crystal of GaSe grown at anion share 0 and a temperature of 600 °C, with beryllium doping of 10^17.5 per cm³ / r2SCAN (remark: in holes, at the solubility limit) / log10 of the doping limit per cubic centimeter 16.44
4H-SiC crystal grown at 1500 °C (anion share 1) with Al incorporated at 10^17.8 cm⁻³ / HSE06 defect energies in mass action (remark: in holes, at the solubility limit) / log10 of the doping limit per cubic centimeter 18.08
SiGe:Ga (37% Ge, N_Ga = 10^19.4 cm⁻³, T_growth = 750 °C) / HSE (25% exact exchange in Si, 33% in Ge) defect energies with mass action (remark: in holes, at the solubility limit) / log10 of the doping limit per cubic centimeter 19.82
Si, doped with 10^19.8 cm⁻³ Ga, grown at 680 °C / HSE (25% exact exchange in Si, 33% in Ge) defect energies with mass action (remark: in holes, at the solubility limit) / log10 of the doping limit per cubic centimeter 18.70